Formula & Space group & Theory & Result \\
\hline
Sr2MnS3 & Pnma & HSE & calculated energy gap 3.04 eV \\
BaNp2S4 & Cmcm & r2SCAN+rVV10 & saturation magnetic polarisation Js 0.49 T; spin polarization at the Fermi level 100 % \\